Compound & Symmetry & Case & Theory & Result & experiment \\
\hline
InGaSe2 & P3m1, No. 156 & 2D slab, 2 layers & PBE0@PBE & calculated electronic band gap 2.37 eV & - \\
MnNiZn2 & P4/mmm, No. 123 & - & PET-OMat-S (machine-learned potential) & VRH shear modulus G 57.03 GPa; isotropic Young's modulus in the Voigt–Reuss–Hill (VRH) scheme 147.2 GPa; C11 182.9 GPa; C12 71.88 GPa; C13 102.5 GPa; C33 135.5 GPa & - \\
wurtzite GaAs & - & (11-20) facet, 10.1 Å film & HSE06@PBE & calculated electronic band gap 1.69 eV & bulk GaAs (sphalerite, F-43m): band gap 1.43 eV (at Γ) \\
Co2NiSi6 & P-3m1, No. 164 & (11-20) facet, 3.8 Å film & r²SCAN & surface formation energy 1.73 J/m2 & - \\